DFT results

* Si(110) with a monolayer of H (one on each outermost Si atom), etch step (*Si)(*SiH)2SiH + H2O(g) + H2O(g) → (*SiH)2SiH(OH) + *SiH + H2O(g) (H2O breaking the Si-Si back bond, with a second H2O as the proton's relay), 1.25 nm² supercell: HSE06-D3(BJ)//r2SCAN+rVV10 with a ωB97M-V cluster correction (remark: r2SCAN+rVV10 missed its lab check on barriers; a higher saddle may lie on the way; a lower path may exist; the saddle covers only a later part of the step; the saddle covers only part of the step) reverse barrier height measured from the adsorbed product state 1.87 eV